First-principles data

r2SCAN+rVV10 predicts that Hg2SnSiAs4 in I-4 (at 300 K) has a size of cubic forces relative to harmonic forces in per cent for classical thermal motion of 19, a four-phonon share of heat-carrying phonon scattering in per cent of 33 and a percentage contribution of tunneling to thermal conductivity of 8. HSE06+SOC gives Bi2Ba5O2 in P4/mmm an undoped thermopower at 300 K with ∇T along a of 262 μV K⁻¹, an undoped thermopower at 600 K with ∇T along a of 178 μV K⁻¹, an undoped thermopower at 900 K with ∇T along a of 143 μV K⁻¹, an intrinsic c-axis thermopower at 300 K of -341 μV K⁻¹, an intrinsic c-axis thermopower at 600 K of -214 μV K⁻¹ and an intrinsic c-axis thermopower at 900 K of -150 μV K⁻¹. r2SCAN and r2SCAN+rVV10 predicts that C4H9NaO7 in P-1 has a low-frequency dielectric constant of 4. HSE06 gives SnSiSe4 in P-42c a high-frequency dielectric constant of 6.55, a n of 2.56, an optical birefringence of 0.029, a sub-gap reflectivity R of 0.192 and an electronic polarisability of 25.8 Å³ per formula unit. r2SCAN+U gives MnKPO3F3 in P21/c (at 300 K) a lattice thermal conductivity along the a axis within a single 100 nm grain of 1.5 W/m·K, a lattice thermal conductivity along the b axis within a single 100 nm grain of 0.62 W/m·K and a lattice thermal conductivity along the c axis within a single 100 nm grain of 1.6 W/m·K. r2SCAN+U and HSE06 predicts that Ni(BF4)F in C2/c has a low-frequency dielectric constant of 4. r2SCAN+rVV10 predicts that SmKSe2 in R-3m (remark: without LO-TO splitting) has an ω_max(Γ) of 178 cm-1. r2SCAN+rVV10 and r2SCAN predicts that AsS2 in P21 has a Fröhlich coupling constant α for electrons of 0.775, an electron polaron binding energy of 21 meV, a m*_pol (electron) of 0.73 m_0, a valence-band Fröhlich constant of 0.899, a stabilisation energy of the hole polaron of 24 meV and an effective mass of the hole polaron of 1.1 m_0.